First-principles data

Crystal & Space group & Theory & Result \\
\hline
rhombohedral Ni$_5$O$_8$ & R$\bar{3}$m & Boltzmann equation in r²SCAN+U & share of the lattice thermal conductivity that is tunnelling between modes at 300 K by the Boltzmann equation in r2SCAN+U 1.00 %; mean width of the phonons, as a share of their frequency, at 300 K by the Boltzmann equation in r2SCAN+U 0.70 % \\
monoclinic Nb$_2$Mg$_4$O$_9$ & P2$_1$/c & HSE06 hybrid DFT & net moment 0.00 μB per atom \\
tetragonal Ag$_2$Pd$_5$Nb & I4/mmm & r2SCAN meta-GGA & volume 15.7 Å³ per atom \\
tetragonal MgCu$_2$SiSe$_4$ & I$\bar{4}$2m & r2SCAN meta-GGA & shear modulus 26 GPa; Young's modulus 70 GPa \\